DFT results

Crystal, System, Functional, Remark, Isotropic ¹⁹F hyperfine coupling constant [MHz], ¹⁹F dipolar hyperfine coupling T (A∥ = A_iso + 2T) [MHz]
ferroelectric orthorhombic hafnium oxide, "complex formed by F on the O site and La on the Hf site, charge -1, spin 1/2, on the O site with 3 Hf at a mean 2.10 Å, about C1 symmetry, nucleus: F with 2 Hf at 2.15 to 2.17 Å and 1 La at 2.47 Å, part of the defect, 2.15 Å from the atom with the most spin", r2SCAN on HSE06 geometries, this charge is never the stable one; the electron may be partly the host's own; in a test radical the isotropic part was over 25% off the all-electron value, 1.95, 3.44